one He atom on free-standing monolayer H-phase MoSe2 with a single Se → O substitution in the upper Se layer / r2SCAN+rVV10 / zero-point vibrational energy (ZPVE) correction at the penetration transition state, referenced to the free gas 0.089 eV
one Xe atom on free-standing graphene with a six-atom hole (one ring) / r2SCAN+rVV10 / zero-point vibrational energy (ZPVE) correction at the penetration transition state, referenced to the free gas 0.010 eV
one Ar atom on free-standing monolayer H-phase MoSe2 with a single Se → O substitution in the upper Se layer / r2SCAN+rVV10 (remark: bonds of the sheet break open; new bonds form within the sheet) / zero-point vibrational energy (ZPVE) correction at the penetration transition state, referenced to the free gas 0.033 eV